Computed values

* α-cristobalite SiO2(101) surface with 4.9 single silanol groups per nm², band of the Hf-N stretch of N bonded to two C and Hf (mixed with the skeletal bend at N bonded to two C and Hf; the lower in wavenumber of 2 such; one mode per cell) at the reacting site before the step O-Hf(C5H5)(NMe2)2* → O-HfH(C5H5)(NMe2)* + MeN=CH2 (earlier: HfCp(NMe2)3 binds at O-H and loses NMe2 as HNMe2), supercell cross-section 1.6 nm²: PBEsol (remark: not checked against measurements; rough, from few k-points) IIR per cell (in-plane, x + y) 13 km/mol